Relaxed structures from a DFT study of N on As's site at the coherent twin boundary on (111) in BAs (F-43m); a rotation twin

They can include metastable forms, forms that only their symmetry keeps from distorting, and reference structures, such as a clean host or a free molecule. Many lattices were held, and may come from another functional. Learned potentials proposed many of the starting structures, and made any amorphous part.

A periodic cell with the fault and a point defect at one site (143 As, 144 B and 1 N atoms), relaxed in r2SCAN:
288
Lattice="10.1538 -5.8623 0 0 11.7246 0 0 0 33.2042" pbc="T T T"
As 5.083 -2.934 2.072
As 8.464 -2.932 2.069
As 0 0 2.067
As 3.383 -0.001 2.07
As 6.769 0 2.062
As 1.69 2.931 2.069
As 5.071 2.928 2.072
As 8.461 2.934 2.069
As 0 5.869 2.072
As 3.385 5.863 2.062
As 6.771 5.861 2.07
As 1.693 8.796 2.069
B 6.779 -3.913 2.771
B 1.69 -0.975 2.763
B 5.079 -0.977 2.756
B 8.462 -0.975 2.755
B 3.376 1.949 2.771
B 0 1.952 2.763
B 6.768 1.954 2.755
B 1.693 4.887 2.756
B 5.076 4.885 2.755
B 8.464 4.887 2.763
B 0 7.828 2.771
B 3.386 7.816 2.756
As 1.689 -0.975 4.841
As 5.079 -0.978 4.826
As 8.462 -0.974 4.826
As 0 1.951 4.841
As 6.767 1.954 4.826
As 1.692 4.889 4.826
As 5.075 4.884 4.826
As 8.465 4.888 4.841
As 3.387 7.816 4.826
As 6.783 -3.916 4.854
As 3.37 1.946 4.854
As 0 7.833 4.854
B 3.387 -1.955 5.513
B 6.773 -1.954 5.521
B 5.075 0.975 5.521
B 8.46 0.981 5.521
B 0 3.911 5.513
B 3.381 3.908 5.521
B 6.767 3.908 5.513
B 1.694 6.844 5.521
B 5.079 6.837 5.521
B 8.488 -4.9 5.563
B 1.666 0.962 5.563
B 0 9.801 5.563
As 3.387 -1.955 7.578
As 6.773 -1.953 7.588
As 5.075 0.974 7.588
As 8.459 0.981 7.588
As 0 3.911 7.577
As 3.381 3.909 7.588
As 6.766 3.907 7.577
As 1.694 6.843 7.588
As 5.078 6.837 7.588
As 8.487 -4.9 7.666
As 1.666 0.962 7.666
As 0 9.801 7.666
B 5.08 -2.932 8.271
B 8.467 -2.926 8.275
B 3.385 -0.007 8.275
B 6.769 0.001 8.273
B 1.686 2.936 8.275
B 5.074 2.93 8.271
B 8.454 2.935 8.275
B 0 5.866 8.271
B 3.385 5.863 8.273
B 6.768 5.855 8.275
B 1.699 8.797 8.275
B 0 0.001 8.624
As 8.522 -2.99 10.354
As 5.089 -2.938 10.36
N -0.001 0 10.38
As 3.302 -0.023 10.354
As 6.769 0 10.358
As 1.63 2.873 10.354
As 5.063 2.924 10.36
As 8.481 3.014 10.354
As 6.85 5.839 10.354
As -0.001 5.878 10.36
As 3.384 5.863 10.358
As 1.671 8.876 10.354
B 8.751 -5.052 10.948
B 1.401 0.81 10.948
B -0.001 10.106 10.948
B 3.395 -1.96 11.054
B 6.8 -1.99 11.053
B 5.028 0.968 11.053
B 8.476 1.023 11.053
B -0.001 3.922 11.054
B 3.352 3.872 11.053
B 6.757 3.902 11.054
B 5.124 6.831 11.053
B 1.676 6.886 11.053
As 8.515 -4.916 13.067
As 3.383 -1.953 13.12
As 6.778 -1.96 13.113
As 1.637 0.946 13.067
As 5.066 0.972 13.113
As 8.461 0.988 13.113
As -0.001 3.907 13.12
As 3.374 3.903 13.113
As 6.77 3.909 13.12
As 5.086 6.834 13.113
As 1.691 6.851 13.113
As -0.001 9.833 13.068
B 6.796 -3.924 13.765
B 1.687 -0.975 13.816
B 5.078 -0.982 13.805
B 8.464 -0.972 13.805
B -0.001 1.949 13.816
B 3.356 1.938 13.765
B 6.762 1.955 13.805
B 1.688 4.89 13.805
B 5.074 4.88 13.805
B 8.465 4.888 13.816
B -0.001 7.848 13.765
B 3.389 7.817 13.805
As 6.785 -3.918 15.857
As 1.691 -0.977 15.883
As 5.079 -0.979 15.877
As 8.461 -0.974 15.877
As 3.367 1.944 15.857
As -0.001 1.954 15.883
As 6.765 1.953 15.877
As 1.691 4.889 15.877
As 5.073 4.883 15.877
As 8.461 4.886 15.883
As -0.001 7.836 15.857
As 3.387 7.815 15.877
B 5.086 -2.937 16.557
B 8.463 -2.931 16.568
B -0.001 0 16.575
B 3.383 -0.003 16.568
B 6.768 0 16.571
B 10.153 0.011 16.557
B 1.689 2.932 16.568
B 5.066 2.925 16.557
B 8.459 2.933 16.568
B 3.384 5.862 16.571
B 6.769 5.86 16.568
B 1.693 8.795 16.568
As 5.082 -2.934 18.637
As 8.46 -2.931 18.642
As -0.001 0 18.647
As 3.384 0 18.642
As 6.768 0 18.645
As 1.692 2.931 18.642
As 5.071 2.928 18.637
As 8.461 2.93 18.642
As -0.001 5.869 18.637
As 3.384 5.862 18.645
As 6.768 5.862 18.642
As 1.692 8.793 18.642
B 8.46 -4.885 19.336
B 3.386 -1.956 19.33
B 6.769 -1.955 19.336
B 1.692 0.977 19.336
B 5.075 0.976 19.336
B 8.46 0.978 19.336
B -0.001 3.911 19.33
B 3.383 3.908 19.336
B 6.766 3.906 19.33
B 1.692 6.84 19.336
B 5.077 6.839 19.336
B -0.001 9.77 19.336
As 8.46 -4.885 21.411
As 3.385 -1.955 21.408
As 6.769 -1.955 21.411
As 1.692 0.977 21.411
As 5.076 0.977 21.411
As 8.461 0.977 21.411
As -0.001 3.91 21.408
As 3.384 3.908 21.411
As 6.767 3.907 21.408
As 1.691 6.839 21.411
As 5.077 6.839 21.411
As -0.001 9.77 21.411
B 6.768 -3.909 22.104
B 1.692 -0.978 22.101
B 5.076 -0.978 22.102
B 8.461 -0.977 22.102
B -0.001 1.955 22.101
B 3.384 1.954 22.104
B 6.768 1.954 22.102
B 1.692 4.885 22.102
B 5.076 4.885 22.102
B 8.46 4.884 22.101
B -0.001 7.816 22.104
B 3.384 7.816 22.102
As 6.769 -3.909 24.177
As 1.693 -0.978 24.176
As 5.076 -0.977 24.177
As 8.461 -0.977 24.176
As 0 1.954 24.176
As 3.384 1.954 24.177
As 6.769 1.954 24.177
As 1.692 4.885 24.176
As 5.077 4.885 24.176
As 8.461 4.885 24.176
As 0 7.816 24.177
As 3.384 7.816 24.177
B 5.076 -2.932 24.871
B 8.461 -2.931 24.87
B 0 0 24.869
B 3.384 -0.001 24.87
B 6.769 0 24.87
B 1.692 2.931 24.87
B 5.077 2.931 24.871
B 8.461 2.931 24.871
B 0 5.862 24.871
B 3.384 5.862 24.87
B 6.769 5.862 24.87
B 1.692 8.793 24.87
As 5.077 -2.932 26.967
As 8.461 -2.931 26.967
As 0 0 26.967
As 3.384 -0.001 26.967
As 6.769 0 26.967
As 1.692 2.931 26.967
As 5.077 2.931 26.967
As 8.461 2.931 26.967
As 0 5.862 26.967
As 3.384 5.862 26.967
As 6.769 5.862 26.967
As 1.692 8.793 26.967
B 6.769 -3.909 27.664
B 1.693 -0.977 27.665
B 5.077 -0.977 27.665
B 8.462 -0.977 27.665
B 0 1.954 27.665
B 3.384 1.954 27.664
B 6.769 1.954 27.665
B 1.692 4.885 27.665
B 5.077 4.885 27.665
B 8.461 4.885 27.665
B 0 7.816 27.664
B 3.385 7.816 27.665
As 6.769 -3.908 29.736
As 1.693 -0.977 29.737
As 5.077 -0.977 29.737
As 8.462 -0.977 29.737
As 0 1.954 29.737
As 3.384 1.954 29.736
As 6.769 1.954 29.737
As 1.692 4.885 29.737
As 5.077 4.885 29.737
As 8.461 4.885 29.737
As 0 7.817 29.736
As 3.385 7.816 29.737
B 8.462 -4.885 30.429
B 3.385 -1.954 30.43
B 6.77 -1.955 30.429
B 1.692 0.977 30.429
B 5.076 0.977 30.429
B 8.462 0.978 30.429
B 0 3.909 30.43
B 3.384 3.908 30.429
B 6.769 3.908 30.431
B 1.692 6.84 30.429
B 5.078 6.839 30.429
B 0 9.771 30.429
As 8.462 -4.885 32.504
As 3.386 -1.955 32.507
As 6.77 -1.955 32.504
As 1.692 0.977 32.504
As 5.076 0.977 32.504
As 8.462 0.978 32.504
As 0 3.91 32.507
As 3.384 3.908 32.504
As 6.768 3.908 32.507
As 1.692 6.841 32.504
As 5.078 6.839 32.504
As 0 9.771 32.504
B 5.081 -2.933 33.199
B 8.462 -2.932 33.198
B 0 0 33.196
B 3.384 0 33.198
B 6.769 0 33.194
B 1.692 2.931 33.198
B 5.074 2.93 33.199
B 8.462 2.932 33.198
B 0 5.866 33.199
B 3.385 5.863 33.194
B 6.771 5.863 33.198
B 1.692 8.795 33.198

A periodic cell with the fault and a point defect at one site (143 As, 144 B and 1 N atoms), relaxed in r2SCAN:
288
Lattice="10.1538 -5.8623 0 0 11.7246 0 0 0 33.2042" pbc="T T T"
B 8.471 -2.937 0.008
B 0.003 0.001 -0.002
B 3.383 0.001 -0.002
B 1.693 2.928 -0.002
B 5.069 2.926 0.008
B 1.693 8.803 0.008
As 5.078 -2.931 2.065
As 8.476 -2.939 2.091
As 0.005 0.002 2.075
As 3.381 0.002 2.075
As 6.77 -0.001 2.065
As 1.693 2.926 2.075
As 5.064 2.923 2.091
As 8.461 2.932 2.065
As 0.002 5.863 2.065
As 3.384 5.863 2.065
As 6.77 5.861 2.065
As 1.693 8.809 2.091
B 6.77 -3.909 2.757
B 5.076 -0.976 2.755
B 8.463 -0.977 2.757
B 1.693 -0.945 2.797
B 0.028 1.938 2.797
B 3.358 1.938 2.797
B 6.77 1.953 2.757
B 1.693 4.883 2.755
B 5.076 4.886 2.757
B 8.464 4.887 2.755
B 0 7.818 2.757
B 3.386 7.817 2.757
As 6.768 -3.906 4.825
As 5.071 -0.973 4.823
As 8.46 -0.976 4.825
As 6.772 1.956 4.825
As 1.693 4.879 4.823
As 5.08 4.887 4.825
As 8.468 4.889 4.823
As 0.001 7.815 4.825
As 3.385 7.815 4.825
As 1.693 -0.943 4.9
As 0.03 1.938 4.9
As 3.356 1.938 4.9
B 8.462 -4.877 5.511
B 10.148 -1.957 5.511
B 6.763 -1.949 5.507
B 5.078 0.985 5.511
B 8.462 0.978 5.512
B 3.392 3.906 5.511
B 6.777 3.913 5.507
B 1.693 6.832 5.507
B 5.078 6.84 5.512
B 0.007 9.767 5.511
B 3.379 9.767 5.511
B 1.693 0.978 5.863
As 8.542 -4.866 7.565
As 3.329 -1.893 7.566
As 6.757 -1.946 7.571
N 1.693 0.978 7.584
As 4.997 0.997 7.565
As 8.462 0.978 7.577
As 0.024 3.831 7.565
As 3.361 3.831 7.565
As 6.782 3.917 7.571
As 1.692 6.826 7.571
As 5.077 6.84 7.577
As 0.057 9.832 7.565
B 0.288 0.167 8.152
B 3.098 0.167 8.153
B 1.693 2.601 8.152
B 5.048 -2.891 8.267
B 8.451 -2.924 8.253
B 6.721 0.007 8.267
B 5.088 2.939 8.253
B 8.492 2.972 8.267
B 0.02 5.818 8.267
B 3.365 5.818 8.267
B 6.819 5.87 8.267
B 1.693 8.782 8.253
As 8.455 -2.926 10.343
As 0.054 0.032 10.302
As 3.331 0.032 10.302
As 1.692 2.871 10.302
As 5.084 2.937 10.343
As 1.692 8.787 10.343
As 5.067 -2.92 10.352
As 6.756 0.005 10.352
As 8.471 2.942 10.352
As 0.004 5.85 10.352
As 3.381 5.851 10.352
As 6.783 5.867 10.352
B 8.483 -4.881 11.022
B 3.371 -1.936 11.022
B 6.763 -1.95 11.047
B 5.055 0.981 11.022
B 8.461 0.978 11.039
B 0.008 3.89 11.022
B 3.376 3.89 11.022
B 6.775 3.913 11.047
B 1.692 6.834 11.047
B 5.077 6.841 11.039
B 0.013 9.789 11.022
B 1.692 0.979 11.096
As 8.473 -4.886 13.102
As 6.768 -1.953 13.113
As 3.38 -1.942 13.103
As 1.692 0.978 13.143
As 5.064 0.976 13.102
As 8.461 0.978 13.109
As 0.007 3.9 13.103
As 3.377 3.9 13.102
As 6.769 3.91 13.113
As 1.692 6.84 13.113
As 5.076 6.841 13.109
As 0.004 9.783 13.102
B 6.773 -3.91 13.797
B 1.692 -0.975 13.815
B 5.074 -0.975 13.801
B 8.465 -0.979 13.797
B 0 1.955 13.815
B 3.383 1.955 13.815
B 6.764 1.953 13.796
B 1.692 4.884 13.801
B 5.072 4.883 13.796
B 8.463 4.888 13.801
B -0.001 7.823 13.797
B 3.383 7.823 13.797
As 6.771 -3.909 15.875
As 10.151 -3.906 15.885
As 5.075 -0.976 15.877
As 8.463 -0.978 15.875
As 3.385 1.956 15.885
As 6.766 1.953 15.874
As 10.153 1.958 15.875
As 1.691 4.885 15.877
As 5.073 4.885 15.874
As 8.461 4.887 15.876
As 3.384 7.82 15.875
As 1.691 10.746 15.885
B 10.152 -5.862 16.574
B 5.077 -2.931 16.567
B 8.459 -2.93 16.573
B 3.384 0 16.574
B 6.769 0 16.568
B 1.691 2.932 16.574
B 5.076 2.932 16.573
B 8.459 2.932 16.567
B -0.001 5.864 16.568
B 3.383 5.864 16.568
B 6.767 5.862 16.567
B 1.691 8.793 16.573
As 10.152 -5.862 18.648
As 5.076 -2.931 18.644
As 8.459 -2.93 18.648
As 3.384 0 18.648
As 6.769 0 18.645
As 10.153 0.001 18.645
As 1.691 2.932 18.648
As 5.077 2.932 18.648
As 8.46 2.931 18.644
As 3.383 5.863 18.645
As 6.767 5.862 18.644
As 1.691 8.792 18.648
B 6.767 -1.954 19.339
B 10.152 -1.953 19.339
B 1.691 0.977 19.34
B 5.076 0.977 19.339
B 8.46 0.977 19.338
B 3.384 3.909 19.339
B 6.768 3.908 19.339
B 10.152 3.907 19.339
B 1.691 6.839 19.339
B 5.076 6.839 19.338
B 8.459 6.839 19.339
B 3.384 9.77 19.339
As 3.384 -1.955 21.415
As 6.768 -1.954 21.415
As 10.153 -1.954 21.415
As 1.691 0.977 21.415
As 5.076 0.977 21.415
As 8.461 0.977 21.414
As 3.384 3.908 21.415
As 6.769 3.908 21.415
As 10.153 3.907 21.415
As 1.691 6.838 21.415
As 5.076 6.839 21.414
As 8.46 6.839 21.415
B 10.153 -3.909 22.107
B 5.076 -0.978 22.108
B 8.46 -0.977 22.107
B 3.384 1.954 22.107
B 6.769 1.954 22.107
B 10.153 1.953 22.107
B 1.691 4.885 22.108
B 5.076 4.885 22.107
B 8.46 4.885 22.108
B 3.384 7.815 22.107
B 6.768 7.816 22.107
B 1.691 10.747 22.107
As 6.769 -3.909 24.182
As 1.692 -0.978 24.181
As 5.077 -0.978 24.182
As 8.461 -0.978 24.181
As 0 1.954 24.181
As 3.384 1.954 24.181
As 6.769 1.953 24.181
As 1.692 4.885 24.182
As 5.077 4.885 24.181
As 8.461 4.885 24.182
As 0 7.816 24.181
As 3.384 7.816 24.181
B 5.076 -2.932 24.876
B 8.461 -2.932 24.875
B -0.001 -0.001 24.875
B 3.384 -0.001 24.875
B 6.769 -0.001 24.875
B 1.692 2.93 24.876
B 5.077 2.93 24.875
B 8.461 2.93 24.876
B 0 5.862 24.875
B 3.384 5.862 24.875
B 6.769 5.861 24.876
B 1.692 8.793 24.875
As 5.077 -2.932 26.973
As 8.462 -2.932 26.971
As 3.385 -0.001 26.972
As 6.769 -0.001 26.972
As 1.692 2.931 26.972
As 5.077 2.93 26.972
As 8.461 2.93 26.973
As 0 5.862 26.972
As 3.385 5.862 26.972
As 6.769 5.861 26.972
As 1.692 8.793 26.972
As 0 11.724 26.972
B 6.77 -3.909 27.67
B 1.693 -0.978 27.669
B 5.078 -0.978 27.671
B 8.462 -0.978 27.67
B 0 1.953 27.669
B 3.385 1.953 27.669
B 6.769 1.953 27.67
B 1.693 4.885 27.671
B 5.077 4.884 27.67
B 8.461 4.884 27.671
B 0 7.816 27.67
B 3.385 7.816 27.67
As 6.77 -3.91 29.742
As 1.693 -0.978 29.741
As 5.078 -0.979 29.744
As 8.463 -0.978 29.741
As 0.001 1.953 29.741
As 3.385 1.953 29.741
As 6.769 1.953 29.742
As 1.693 4.886 29.744
As 5.077 4.884 29.741
As 8.461 4.884 29.744
As 0 7.816 29.742
As 3.385 7.816 29.742
B 8.463 -4.886 30.434
B 3.385 -1.954 30.434
B 6.773 -1.957 30.437
B 1.693 0.976 30.432
B 5.077 0.976 30.434
B 8.462 0.976 30.432
B 0.001 3.906 30.434
B 3.385 3.907 30.434
B 6.767 3.906 30.436
B 1.693 6.842 30.437
B 5.078 6.838 30.432
B 0.001 9.77 30.434
As 8.464 -4.887 32.51
As 3.385 -1.953 32.51
As 6.775 -1.957 32.514
As 1.693 0.976 32.506
As 5.076 0.976 32.51
As 8.462 0.976 32.506
As 0.002 3.906 32.51
As 3.383 3.907 32.51
As 6.765 3.905 32.513
As 1.693 6.844 32.514
As 5.077 6.839 32.506
As 0.001 9.772 32.51
B 5.078 -2.932 33.198
B 6.77 -0.001 33.198
B 8.462 2.931 33.197
B 0.001 5.862 33.198
B 3.385 5.862 33.198
B 6.77 5.861 33.198

A periodic cell with the fault and a point defect at one site (143 As, 144 B and 1 N atoms), relaxed in r2SCAN:
288
Lattice="10.1538 -5.8623 0 0 11.7246 0 0 0 33.2042" pbc="T T T"
As 5.077 -2.931 2.065
As 8.462 -2.932 2.063
As 0 0 2.063
As 3.385 0 2.063
As 6.769 -0.001 2.065
As 1.692 2.931 2.063
As 5.076 2.931 2.064
As 8.46 2.931 2.065
As 0 5.863 2.065
As 3.384 5.863 2.065
As 6.768 5.861 2.065
As 1.692 8.794 2.063
B 6.771 -3.909 2.758
B 1.692 -0.977 2.756
B 5.077 -0.977 2.757
B 8.463 -0.978 2.758
B 0 1.954 2.756
B 3.384 1.954 2.756
B 6.767 1.953 2.758
B 1.692 4.885 2.757
B 5.075 4.884 2.758
B 8.462 4.885 2.757
B 0 7.819 2.758
B 3.385 7.819 2.758
As 6.772 -3.909 4.834
As 1.692 -0.975 4.831
As 5.076 -0.976 4.832
As 8.464 -0.978 4.834
As 0.001 1.954 4.831
As 3.383 1.954 4.831
As 6.766 1.953 4.834
As 1.692 4.886 4.832
As 5.073 4.884 4.834
As 8.462 4.886 4.832
As 0 7.821 4.834
As 3.384 7.821 4.834
B 8.467 -4.887 5.529
B 6.77 -1.954 5.521
B 3.384 -1.946 5.53
B 1.692 0.978 5.522
B 5.071 0.975 5.53
B 8.461 0.978 5.521
B 0.005 3.905 5.53
B 3.379 3.905 5.53
B 6.768 3.909 5.521
B 1.692 6.841 5.521
B 5.077 6.84 5.521
B 0.001 9.778 5.529
As 8.471 -4.885 7.608
As 6.769 -1.952 7.591
As 3.381 -1.943 7.608
As 1.692 0.979 7.596
As 5.067 0.977 7.608
As 8.461 0.979 7.59
As 0.006 3.902 7.608
As 3.378 3.902 7.608
As 6.769 3.91 7.59
As 1.692 6.841 7.591
As 5.077 6.841 7.59
As 0.003 9.781 7.608
B 5.076 -2.928 8.282
B 8.461 -2.929 8.286
B 0.024 0.016 8.323
B 3.36 0.016 8.323
B 6.767 0.001 8.282
B 1.692 2.905 8.323
B 5.078 2.934 8.286
B 8.462 2.935 8.282
B 0.001 5.863 8.282
B 3.383 5.863 8.282
B 6.771 5.864 8.282
B 1.692 8.794 8.286
As 5.08 -2.928 10.372
As 8.467 -2.932 10.376
As 0.028 0.018 10.448
As 3.356 0.019 10.448
As 6.77 -0.001 10.372
As 1.692 2.9 10.448
As 5.072 2.93 10.376
As 8.458 2.934 10.372
As 0.002 5.866 10.372
As 3.382 5.867 10.372
As 6.768 5.861 10.372
As 1.692 8.802 10.376
B 6.775 -1.956 11.064
B 3.392 -1.949 11.066
B 5.078 0.971 11.065
B 8.461 0.979 11.06
B 0.006 3.916 11.066
B 3.378 3.915 11.065
B 6.763 3.907 11.064
B 10.145 3.913 11.066
B 1.692 6.848 11.064
B 5.076 6.841 11.06
B 8.459 6.833 11.066
B 1.692 0.979 11.409
As 8.54 -4.901 13.119
As 6.78 -1.958 13.127
As 3.36 -1.875 13.118
N 1.692 0.979 13.126
As 4.998 0.961 13.118
As 8.461 0.979 13.122
As 0.055 3.851 13.119
As 3.329 3.85 13.118
As 6.758 3.904 13.127
As 5.076 6.841 13.122
As 1.692 6.853 13.127
As 0.024 9.85 13.119
B 1.692 -0.647 13.701
B 0.283 1.792 13.701
B 3.099 1.791 13.701
B 6.813 -3.914 13.814
B 5.084 -0.98 13.81
B 8.49 -1.01 13.814
B 6.724 1.948 13.814
B 1.692 4.895 13.81
B 5.047 4.852 13.814
B 8.454 4.883 13.81
B 0.015 7.861 13.814
B 3.368 7.86 13.814
As 1.692 -0.913 15.826
As 0.055 1.923 15.827
As 3.329 1.923 15.827
As 6.778 -3.912 15.877
As 5.074 -0.975 15.881
As 8.47 -0.982 15.876
As 6.76 1.95 15.877
As 1.692 4.884 15.881
As 5.068 4.881 15.877
As 8.463 4.887 15.881
As 0 7.827 15.876
As 3.384 7.827 15.877
B 8.488 -2.946 16.527
B 5.049 2.916 16.527
B 1.692 8.826 16.527
B 5.081 -2.929 16.568
B 0.004 0.003 16.577
B 3.379 0.003 16.577
B 6.77 -0.005 16.568
B 1.692 2.927 16.577
B 8.456 2.933 16.568
B 0.003 5.867 16.568
B 3.38 5.867 16.568
B 6.767 5.858 16.568
As 5.079 -2.932 18.64
As 8.478 -2.941 18.619
As 0 0 18.644
As 3.383 0 18.645
As 6.771 -0.002 18.64
As 1.692 2.93 18.644
As 5.059 2.921 18.619
As 8.458 2.93 18.64
As 0 5.865 18.64
As 3.383 5.865 18.64
As 6.767 5.86 18.64
As 1.692 8.813 18.619
B 3.385 -1.952 19.331
B 6.779 -1.96 19.319
B 1.692 0.977 19.338
B 5.075 0.974 19.33
B 8.461 0.977 19.333
B 0.002 3.908 19.33
B 3.381 3.908 19.331
B 6.758 3.902 19.319
B 10.152 3.91 19.33
B 5.076 6.839 19.333
B 8.462 6.837 19.33
B 1.691 6.851 19.319
As 6.774 -1.959 21.399
As 1.692 0.976 21.409
As 5.077 0.976 21.405
As 8.461 0.976 21.407
As -0.001 3.907 21.405
As 3.384 3.907 21.405
As 6.763 3.904 21.4
As 1.692 6.844 21.399
As 5.076 6.838 21.407
As 8.461 6.838 21.405
As -0.001 9.769 21.405
As 3.384 9.769 21.405
B 5.079 -0.98 22.093
B 8.462 -0.979 22.098
B -0.001 1.953 22.099
B 3.384 1.953 22.099
B 6.768 1.952 22.098
B 1.692 4.887 22.093
B 5.075 4.884 22.098
B 8.458 4.882 22.093
B -0.001 7.816 22.098
B 3.384 7.816 22.098
B 6.769 7.814 22.098
B 1.692 10.746 22.099
As 5.078 -0.98 24.169
As 8.461 -0.979 24.172
As -0.001 1.952 24.172
As 3.385 1.952 24.172
As 6.769 1.952 24.172
As 1.692 4.885 24.169
As 5.076 4.883 24.172
As 8.46 4.882 24.169
As 0 7.815 24.172
As 3.384 7.815 24.172
As 6.769 7.814 24.172
As 1.692 10.745 24.172
B 8.461 -2.933 24.866
B 3.385 -0.003 24.864
B 6.769 -0.002 24.865
B 1.692 2.93 24.864
B 5.077 2.929 24.866
B 8.461 2.929 24.865
B 0 5.86 24.865
B 3.384 5.86 24.865
B 6.768 5.86 24.865
B 10.153 5.86 24.864
B 1.692 8.791 24.866
B 5.077 8.791 24.865
As 8.461 -2.933 26.962
As 3.385 -0.003 26.961
As 6.769 -0.002 26.962
As 1.692 2.929 26.961
As 5.077 2.929 26.963
As 8.461 2.929 26.962
As 0 5.86 26.962
As 3.384 5.86 26.962
As 6.769 5.86 26.962
As 1.692 8.791 26.962
As 5.077 8.791 26.962
As -0.001 11.722 26.962
B 5.077 -0.979 27.66
B 8.461 -0.979 27.66
B 0 1.952 27.659
B 3.385 1.952 27.659
B 6.769 1.952 27.66
B 1.692 4.883 27.66
B 5.077 4.883 27.66
B 8.461 4.883 27.66
B 0 7.814 27.66
B 3.385 7.814 27.66
B 6.769 7.814 27.66
B 1.693 10.745 27.659
As 5.077 -0.979 29.732
As 8.461 -0.979 29.732
As 0 1.952 29.732
As 3.384 1.952 29.732
As 6.769 1.952 29.732
As 1.692 4.883 29.732
As 5.077 4.883 29.732
As 8.461 4.883 29.732
As 0 7.814 29.732
As 3.385 7.814 29.732
As 6.769 7.814 29.732
As 1.692 10.746 29.732
B 6.769 -1.956 30.424
B 1.692 0.975 30.424
B 5.077 0.975 30.424
B 8.462 0.975 30.425
B 0 3.906 30.424
B 3.385 3.906 30.424
B 6.769 3.906 30.424
B 1.692 6.837 30.424
B 5.077 6.837 30.425
B 8.461 6.837 30.424
B 0 9.768 30.424
B 3.385 9.768 30.424
As 6.769 -1.955 32.5
As 1.692 0.976 32.499
As 5.077 0.976 32.5
As 8.461 0.976 32.5
As 0 3.907 32.5
As 3.385 3.907 32.5
As 6.769 3.907 32.5
As 1.692 6.838 32.5
As 5.077 6.838 32.5
As 8.461 6.838 32.5
As 0 9.769 32.5
As 3.385 9.769 32.5
B 5.077 -2.932 33.193
B 8.462 -2.932 33.192
B 0 -0.001 33.192
B 3.385 -0.001 33.192
B 6.77 -0.002 33.193
B 1.692 2.93 33.192
B 5.077 2.93 33.192
B 8.461 2.93 33.193
B 0 5.862 33.193
B 3.385 5.862 33.193
B 6.769 5.861 33.193
B 1.692 8.792 33.192
